* Mo4S3Se3Te2 (P3m1), substitutional antimony on the molybdenum site (site 2 of 4), 8.33% Sb: LDA (remark: doubtful) net spin moment of the cell 0.058 μB, largest spin moment on one atom 0.015 μB
* B2NP (R3m), neutral vacant phosphorus site, 28-atom cell: LDA net spin moment of the cell 1 μB, largest spin moment on one atom 0.319 μB